PbK2Cl4 (#12) by r²SCAN => lowest optical phonon at the zone centre (negative if imaginary) 50.09 cm⁻¹
C17H15NS4 (P1) by rVV10 (remark: doubtful: the cell isn't fully relaxed) => lowest optical phonon at the zone centre (negative if imaginary) 53.77 cm⁻¹